[r2SCAN+rVV10] magnesium cadmium antimonide (Mg2CdSb2) (space group P3m1): computed least direct gap = 1.13 eV, computed band gap with spin-orbit coupling = 0.00 eV
[HSE] C12H8CuN4O2 (space group P-1): computed least direct gap = 3.30 eV